Formula  Space group  System  Method  Remark  Result
orthorhombic NbAu  No. 62  -  vdW-DF-cx  -  density of states within about 0.4 eV of the Fermi energy 0.826 states/eV per atom
orthorhombic chrome carbide  No. 62  under 3 GPa  HSE06 hybrid DFT  -  density of states within about 0.4 eV of the Fermi energy 0.380 states/eV per atom
trigonal MoSn3Se8  No. 156  -  r2SCAN+rVV10  doubtful  density of states within about 0.4 eV of the Fermi energy 0.258 states/eV per atom
hexagonal Ag3AlB8  No. 191  -  DFT (PBEsol)  -  density of states within about 0.4 eV of the Fermi energy 0.233 states/eV per atom
Sb2CrO2S3  I4/mmm  spins alternating (101) planes  r2SCAN meta-GGA  -  density of states within about 0.4 eV of the Fermi energy 0.383 states/eV per atom; highest spin magnetic moment among all atomic sites 2.938 μB
tetragonal MnFe8Co3Pd4  No. 99  -  TM  -  density of states within about 0.4 eV of the Fermi energy 0.806 states/eV per atom; spin polarization P close to the Fermi level -40.87 %; highest spin magnetic moment among all atomic sites 2.984 μB
triclinic La4PdPt3Si4  No. 1  C2 configuration  DFT (PBEsol)  -  density of states within about 0.4 eV of the Fermi energy 0.667 states/eV per atom
PdGe2  Cmce  +3% uniaxial strain along [001]  DFT (PBEsol)  -  density of states within about 0.4 eV of the Fermi energy 0.360 states/eV per atom; energy relative to the unstrained structure 6.073 meV/atom; applied uniaxial stress (σ > 0 for tension) 3.590 GPa